First-principles data

crystal & method & remark & result \\
\hline
pseudomorphic Zn on Rh(111) & RPBE & the same calculation in r2SCAN+rVV10 missed its lab check on wetting & layer 1 addition energy per atom, relative to the equilibrium bulk metal (negative: wets) -0.75 eV; layer-resolved formation energy per atom, ML 2, relative to unstrained bulk metal -0.10 eV; layer-resolved formation energy per atom, ML 3, relative to unstrained bulk metal -0.03 eV; areal energy cost of depositing the first monolayer from the bulk metal (negative if favorable) -1.86 J m-2; −E_ads per atom for the first monolayer, relative to free atoms (positive = bound) 1.49 eV; subsurface burial energy of the first monolayer, per atom (negative if burial is favored) 0.18 eV \\
coherent epitaxial W film on Al(100) & GGA-PBEsol & the same calculation in r2SCAN+rVV10 missed its lab check on wetting & layer 1 addition energy per atom, relative to the equilibrium bulk metal (negative: wets) 1.57 eV; layer-resolved formation energy per atom, ML 2, relative to unstrained bulk metal 0.59 eV; layer-resolved formation energy per atom, ML 3, relative to unstrained bulk metal 0.47 eV; areal energy cost of depositing the first monolayer from the bulk metal (negative if favorable) 3.12 J m-2; −E_ads per atom for the first monolayer, relative to free atoms (positive = bound) 7.58 eV; subsurface burial energy of the first monolayer, per atom (negative if burial is favored) -1.04 eV \\
coherent epitaxial W film on Os(0001) & RPBE & the same calculation in r2SCAN+rVV10 missed its lab check on wetting & layer 1 addition energy per atom, relative to the equilibrium bulk metal (negative: wets) 0.24 eV; layer-resolved formation energy per atom, ML 2, relative to unstrained bulk metal 0.35 eV; layer-resolved formation energy per atom, ML 3, relative to unstrained bulk metal 0.44 eV; areal energy cost of depositing the first monolayer from the bulk metal (negative if favorable) 0.58 J m-2; −E_ads per atom for the first monolayer, relative to free atoms (positive = bound) 7.42 eV; subsurface burial energy of the first monolayer, per atom (negative if burial is favored) -0.26 eV \\
Hf grown pseudomorphically on monolayer WSe2 & rev-vdW-DF2 & the same calculation in r2SCAN+rVV10 missed its lab check on wetting & layer 1 addition energy per atom, relative to the equilibrium bulk metal (negative: wets) 1.73 eV; layer-resolved formation energy per atom, ML 2, relative to unstrained bulk metal -0.42 eV; layer-resolved formation energy per atom, ML 3, relative to unstrained bulk metal 0.14 eV; areal energy cost of depositing the first monolayer from the bulk metal (negative if favorable) 2.94 J m-2; −E_ads per atom for the first monolayer, relative to free atoms (positive = bound) 4.75 eV \\